Calculated properties

With HSEsol, we obtain for the (110) surface of Ag2Cu3Al8 in Cmmm (20.5 Å film) a calculated band gap of 0.00 eV.
With LDA, we obtain for Ga replacing In in CaAu2In in P6_3/mmc, No. 194 (1 in 8) (remark: doubtful: it includes the strain energy of another functional's geometry) an energy of substitution of 0.11 eV.
With r2SCAN, we obtain for potassium hexabromoosmate(001) in C2/m, No. 12 (5.9 Å film) a magnetic moment of 0.22 Bohr magnetons per atom.
With optPBE-vdW, we obtain for Nb replacing Pd in kotulskite (palladium monotelluride) (1 in 16) (remark: doubtful: it includes the strain energy of another functional's geometry) an energy of substitution of 0.54 eV.
Calculations on IrCoNiAl3(010) in Amm2, No. 38 (8.2 Å film) with HSE06 yield a highest spin moment of any atom of 1.702 μB.
With PBEsol, we obtain for a neutral Cu vacancy (site 3 of 4) in Au5Cu7 in C2/m (36-atom cell) a N(E) within ~0.4 eV of EF of 0.304 states/eV per atom.
With r2SCAN+rVV10, we obtain for Zn substituting for In (site 3 of 3) in In3GaSe4 in Cm (1 in 12) (remark: doubtful: it includes the strain energy of another functional's geometry) an energy of substitution of 0.65 eV.
With r2SCAN, we obtain for Zn replacing Ga (next to 5 Ga) in BaCoGa6 in P4/mmm, No. 123 (8.33% Zn) a N(E) within ~0.4 eV of EF of 0.505 states/eV per atom.